Calculated properties

Within DFT-HSE06, Ba4HfRu3O12 (R-3m, rhombohedral) is found to have a calculated least direct gap of 1.40 eV.

BaSrNCl (R-3m, rhombohedral) was studied in DFT-HSE06, where its calculated least direct gap equals 2.36 eV and its calculated band gap with spin-orbit coupling equals 2.34 eV.